Simulation summary

| compound | space group | functional | result |
|---|---|---|---|
| Sr2Ca2SbAsO | I4mm, no. 107 | r2SCAN+rVV10 | avg. Bader vol. (Sr) 20.8 Å³; avg. Bader vol. (Ca) 13.4 Å³; avg. Bader vol. (Sb) 51.4 Å³; avg. Bader vol. (As) 45.2 Å³; avg. Bader vol. (O) 16.2 Å³ |
| Ti2SnN | R3m, no. 160 | r²SCAN | avg. Bader vol. (Ti) 10.3 Å³; avg. Bader vol. (Sn) 24.5 Å³; avg. Bader vol. (N) 11.9 Å³ |
| AgVO3 | R-3 | r²SCAN | avg. Bader vol. (Ag) 16.3 Å³; avg. Bader vol. (V) 6.5 Å³; avg. Bader vol. (O) 12.2 Å³ |
| Zn5SeS4 | P3m1, no. 156 | r²SCAN | avg. Bader vol. (Zn) 13.4 Å³; avg. Bader vol. (Se) 29.1 Å³; avg. Bader vol. (S) 26.5 Å³ |
| Ti11Co4Pd9 | Cmmm, no. 65 | r²SCAN | avg. Bader vol. (Ti) 10.1 Å³; avg. Bader vol. (Co) 14.8 Å³; avg. Bader vol. (Pd) 20.0 Å³ |
| ZrIn5 | Cm, no. 8 | r²SCAN | avg. Bader vol. (Zr) 18.9 Å³; avg. Bader vol. (In) 25.2 Å³ |
| AgTh2(PO4)3 | Cc | r²SCAN | avg. Bader vol. (Ag) 21.9 Å³; avg. Bader vol. (Th) 16.8 Å³; avg. Bader vol. (P) 2.8 Å³; avg. Bader vol. (O) 14.5 Å³ |
| BaZrGe3O9 | P-6c2 | r²SCAN | avg. Bader vol. (Ba) 27.5 Å³; avg. Bader vol. (Zr) 10.0 Å³; avg. Bader vol. (Ge) 8.0 Å³; avg. Bader vol. (O) 16.8 Å³ |
| Ti2Nb2VB6 | Cmmm, no. 65 | r²SCAN | avg. Bader vol. (Ti) 9.2 Å³; avg. Bader vol. (Nb) 13.6 Å³; avg. Bader vol. (V) 8.8 Å³; avg. Bader vol. (B) 9.4 Å³ |
| Ba2Zn3In5 | Ibam, no. 72 | r²SCAN | avg. Bader vol. (Ba) 28.4 Å³; avg. Bader vol. (Zn) 21.9 Å³; avg. Bader vol. (In) 28.4 Å³ |
| LaPtAgAl5 | Imm2, no. 44 | r²SCAN | avg. Bader vol. (La) 22.9 Å³; avg. Bader vol. (Pt) 37.4 Å³; avg. Bader vol. (Ag) 30.2 Å³; avg. Bader vol. (Al) 12.3 Å³ |
| Y8BTe3Se3 | R-3m, no. 166 | r2SCAN+rVV10 | avg. Bader vol. (Y) 19.4 Å³; avg. Bader vol. (B) 26.2 Å³; avg. Bader vol. (Te) 42.3 Å³; avg. Bader vol. (Se) 34.0 Å³ |
| RbTlCuBr6 | P1, no. 1 | r2SCAN+U+rVV10 | avg. Bader vol. (Rb) 29.3 Å³; avg. Bader vol. (Tl) 20.0 Å³; avg. Bader vol. (Cu) 13.0 Å³; avg. Bader vol. (Br) 38.2 Å³ |
| Heusler HoCu2In | - | r²SCAN | avg. Bader vol. (Ho) 15.6 Å³; avg. Bader vol. (Cu) 16.9 Å³; avg. Bader vol. (In) 21.0 Å³ |
| Y5CuZn4 | P4/mmm, no. 123 | r²SCAN | avg. Bader vol. (Y) 17.4 Å³; avg. Bader vol. (Cu) 26.2 Å³; avg. Bader vol. (Zn) 27.4 Å³ |
| Re2P | Pnma, no. 62 | r²SCAN | avg. Bader vol. (Re) 14.4 Å³; avg. Bader vol. (P) 12.2 Å³ |
| Ag2Sn3Se8 | C2/m | r2SCAN+rVV10 | avg. Bader vol. (Ag) 19.9 Å³; avg. Bader vol. (Sn) 17.1 Å³; avg. Bader vol. (Se) 30.3 Å³ |
| BaAgSF | P4/nmm, no. 129 | r²SCAN | avg. Bader vol. (Ag) 19.1 Å³; avg. Bader vol. (Ba) 24.2 Å³; avg. Bader vol. (S) 26.4 Å³; avg. Bader vol. (F) 14.7 Å³ |
| HoNiGe | Pnma | r²SCAN | avg. Bader vol. (Ho) 15.6 Å³; avg. Bader vol. (Ni) 15.9 Å³; avg. Bader vol. (Ge) 20.3 Å³ |
| PH4I | P4/nmm | r2SCAN+rVV10 | avg. Bader vol. (P) 9.1 Å³; avg. Bader vol. (H) 8.6 Å³; avg. Bader vol. (I) 46.7 Å³ |
| Ba8SrPt4 | C2/m, no. 12 | r²SCAN | avg. Bader vol. (Ba) 39.5 Å³; avg. Bader vol. (Sr) 98.2 Å³; avg. Bader vol. (Pt) 45.6 Å³ |
| C9H9N3O6RbS2V | P-1, no. 2 | r2SCAN+rVV10 | avg. Bader vol. (S) 26.1 Å³ |
| Mn2F5 | C2/c, no. 15 | r2SCAN+U | avg. Bader vol. (Mn) 8.6 Å³; avg. Bader vol. (F) 12.1 Å³ |
| thorium nitride iodide | P4/nmm, no. 129 | r2SCAN+rVV10 | avg. Bader vol. (Th) 20.6 Å³; avg. Bader vol. (N) 13.7 Å³; avg. Bader vol. (I) 43.9 Å³ |